LiSnBr3 (lithium tin bromide) in R3c, no. 161, (11-20) surface, 14.4 Å film
functional: BEEF-vdW
electron affinity χ: 3.85 eV

Ra2TlTaO6 in Fm-3m, (110) surface, 9.0 Å film
functional: HSE06
electron affinity χ: 4.58 eV

CrGe2LiO6(001) in C2/c, no. 15, 10.2 Å film
functional: HSE06
electron affinity χ: 4.29 eV

Pb5STe4(010) in C2/m, no. 12, 9.0 Å film
functional: r²SCAN+rVV10
electron affinity χ: 3.71 eV

BGaNP(11-20) in P3m1, no. 156, 7.9 Å film
functional: HSE12s+SOC
electron affinity χ: 3.49 eV

Pb3SeSn2Te4(100) in I4/mmm, no. 139, 4.5 Å film
functional: HSE06
electron affinity χ: 3.43 eV

BaSr2CrF8 in P-1, (110) surface, 7.1 Å film
functional: HISS
electron affinity χ: 1.26 eV

In2Te3 (indium telluride) in R-3c, no. 167, (10-11) surface, 9.2 Å film
functional: HSE06
remark: doubtful: this k-mesh is coarse for a metal
electron affinity χ: 4.84 eV